Cr2MoVN4 (P-6m2, #187), Al-on-Cr substitution (Al_Cr), with 12.5% aluminum
functional: r2SCAN+rVV10
remark: doubtful: the run may have ended in a false, metastable or unconverged electronic or spin state
spin polarization near the Fermi level: -21.22 %
highest spin moment of any atom: 2.382 μ_B

K2NiF4-type distrontium titanate, Br-on-O substitution (BrO) (next to 1 Ti), substituted fraction x = 1/20
functional: r2SCAN+D3(BJ)-ATM
remark: doubtful
net magnetic moment of the simulation cell (spin only): 0.111 μ_B
highest spin moment of any atom: 0.018 μ_B

Pb3CdTe4 (R-3m), (11-20) surface, 4.5 Å film
functional: HSE06
computed minimum direct band gap: 1.810 eV

Heusler MnFe2Si, Ag-on-Si substitution (AgSi), substituted fraction x = 1/8
functional: PBEsol
mean density of states in a window of roughly ±0.4 eV centred on EF: 0.820 states/eV per atom
spin polarization near the Fermi level: 73.11 %
net magnetic moment of the simulation cell (spin only): 21.07 μ_B
highest spin moment of any atom: 2.459 μ_B

hexagonal WSi2 (P6222), Te substituting for W, 1 in 9
functional: r²SCAN
substitution energy E_sub: 7.1 eV

BaIrO3 (C2/c), Gd substituting for Ba (10-fold site), 1 in 6
functional: r²SCAN
remark: doubtful: it includes the strain energy of another functional's geometry
substitution energy E_sub: -1.4 eV

In3AlP2As2 (Fmm2)
functional: r2SCANh
V/N: 25 Å³ per atom

CaYAgAl (F-43m), (110) surface, 5.1 Å film
functional: PET-OMat-S (machine-learned potential)
surface formation energy: 0.7 J m⁻²

β-sodium tetrahydridoborate (P4_2/nmc, #137)
functional: HSE06
computed Eg: 7.6 eV

ordered CuIn0.75Ga0.25O2 (P2/m, #10), Cl-on-O substitution (ClO) (site 3 of 4), substituted fraction x = 1/16
functional: HSE06
computed largest Eg near the Fermi energy: 1.167 eV
computed E_LUMO − E_HOMO: 0.000 eV

ZrSeTe (P6_3mc, #186), ultrathin sheet, 1L nanosheet
functional: r²SCAN
ionization potential: 5.0 eV

Ag3Cu2 (I4/mmm, #139), (110) surface plane, film thickness 7.9 Å
functional: r²SCAN
mean density of states in a window of roughly ±0.2 eV centred on EF: 0.261 states/eV per atom

Zr2MoGe2 (P4/mbm, #127)
functional: vdW-DF3-opt2
mean density of states in a window of roughly ±0.2 eV centred on EF: 0.346 states/eV per atom

IrWO4 (I4_1md, #109)
functional: r²SCAN
V/N: 11 Å³ per atom

ZrCuGe (Pnma, #62), (001) surface plane, film thickness 11.0 Å
functional: PBEsol
computed Eg: 0.0 eV

AgGaAl5 (P4/mmm), Hg substituting for Ga, 1 in 4
functional: rMS-RPBEl
mean density of states in a window of roughly ±0.4 eV centred on EF: 0.397 states/eV per atom

Ca2Au4AgGa3 (P-4m2, #115)
functional: r²SCAN
mean density of states in a window of roughly ±0.4 eV centred on EF: 0.380 states/eV per atom

Cu2InGaTe4 (I-42m), Al substituting for In, 1 in 4
functional: rev-vdW-DF2
remark: doubtful: it includes the strain energy of another functional's geometry
substitution energy E_sub: -0.3 eV

Rb2Co2NiS4 (Fmmm, #69), (110) surface plane, film thickness 9.8 Å
functional: HSE06
magnetic moment per atom: 0.3 Bohr magnetons per atom

ordered LaIn0.25Ga0.75 (R-3m, #166), (11-20) surface plane, film thickness 10.6 Å
functional: r²SCAN
remark: doubtful: the cells may differ in a second way, such as a distortion that only some of them made, so their differences needn't come from the stated change
work function Φ: 2.8 eV

SrZn2Al6 (P4/mmm, #123), neutral missing Zn atom (VZn), calculated in a cell of 36 atoms
functional: HSE03
mean density of states in a window of roughly ±0.4 eV centred on EF: 0.376 states/eV per atom

Pd2Ni3 (R-3m, #166), (10-11) surface plane, film thickness 9.0 Å
functional: r2SCAN+rVV10
work function Φ: 4.7 eV

perovskite zinc metagermanate (Pnma, #62), (001) surface plane, film thickness 7.5 Å
functional: HSE06
ionization potential: 8.1 eV

Ti6Ta2Mo (P-3), (0001) surface, 8.4 Å film
functional: HSE06
work function Φ: 3.3 eV

La3Cr2N6 (I4/mmm, #139), (101) surface plane, film thickness 11.2 Å
functional: PBEsol
remark: doubtful
highest spin moment of any atom: 0.922 μ_B

V6RhGa (Pm-3, #200)
functional: PBEsol+DMFT
highest long-lived on-site d-electron moment in the paramagnetic (PM) phase: 0.259 μ_B
maximum instantaneous local moment of a d shell: 1.901 μ_B

Ba4P2O (Cmce), (110) surface, 6.5 Å film
functional: PBEsol
surface formation energy: 0.5 J m⁻²

ordered Ta0.5Nb0.5FeCoGa (P-4m2, #115)
functional: PBEsol+DMFT
highest long-lived on-site d-electron moment in the paramagnetic (PM) phase: 0.575 μ_B
maximum instantaneous local moment of a d shell: 1.758 μ_B
quasiparticle mass enhancement: 1.853

ordered In0.8Al0.2P0.2As0.8 (I-4m2, #119), Ge-on-As substitution (GeAs) (next to 2 Al and 2 In), substituted fraction x = 1/12
functional: PBEsol
remark: doubtful: it relaxed to a cell whose proportions differ from the given one's by over 8%
substitution energy E_sub: 1.4 eV

Hf4MoGe3 (I4/mcm), (100) surface, 10.4 Å film
functional: r²SCAN
mean density of states in a window of roughly ±0.2 eV centred on EF: 0.894 states/eV per atom

ordered Ag2Se0.25Te0.75 (P1, #1), neutral missing Ag atom (VAg) (next to 3 Ag, 1 Se and 3 Te), pure-element reservoirs, 24-atom supercell
functional: HSE06
remark: doubtful: it includes the strain energy of another functional's geometry
defect formation energy: 0.7 eV

barium zinc oxysulfide (P3m1, #156), Cl-on-O substitution (ClO), substituted fraction x = 1/9
functional: SevenNet-l3i5 (machine-learned potential)
substitution energy E_sub: 1.3 eV